Calculated properties

| Compound | Space group | Theory | Result | experimental value |
|---|---|---|---|---|
| Mo2B3 | Cmcm | r2SCAN | square root of the Fermi-surface average of v_F² 5.44 10⁵ m/s; plasma energy along the a direction 6.01 eV; b-axis plasma frequency 3.97 eV; ωp (E ∥ c) 6.71 eV | - |
| 8H-carborundum | P6_3mc | Boltzmann equation in the hybrid HSE06 | κC/(κP + κC) at room temperature (phonon BTE, HSE06) 0.26 %; HSE06 Boltzmann-transport lattice thermal conductivity anisotropy (highest/lowest direction) at room temperature 1.51; HSE06-BTE phonon thermal conductivity at room temperature, minimised over all directions 286.96 W m-1 K-1; avg. phonon linewidth/frequency (300 K, BTE, HSE06) 0.12 %; average lattice thermal conductivity at room temperature (HSE06) 384.31 W m-1 K-1 | SiC (phase not stated): thermal conductivity 4.9 W/(cm K) (substrate) |